* H/Si0.5Ge0.5(100)-(2×1) (two H per dimer, one on each atom), reaction Ge-H* + HfCl4 → Ge-Cl* + HfHCl3, 1.22 nm² cell: r2SCAN+rVV10 (remark: one random arrangement of the alloy) length of the new Ge-Cl bond in the product 2.19 Å
* mono-Cl-terminated Ge(111), one Cl per top-layer Ge, etch step (*Ge)GeCl3 → *GeCl + GeCl2(g) (GeCl2 leaving; once the site has reacted with 2 HCl), 1.25 nm² cell: r2SCAN+rVV10 (remark: includes the strain of a crowded layer) length of the new Ge-Cl bond in the product 2.21 Å